ordered WS$_{0.5}$Se$_{1.5}$ (P$\bar{3}$m1, trigonal), P-3m1 order with 5% unlike pairs
functional: GFN1-xTB (tight binding)
total energy with respect to the P$\bar{3}$m1 configuration with 20% unlike-atom pairs: 2.894 meV/atom

ordered WS$_{1.5}$Se$_{0.5}$ (P$\bar{3}$m1, trigonal), P-3m1 order with 5% unlike pairs
functional: SevenNet-l3i5 (machine-learned potential)
remark: doubtful: it includes the strain energy of another functional's geometry
total energy with respect to the P$\bar{3}$m1 configuration with 20% unlike-atom pairs: 0.325 meV/atom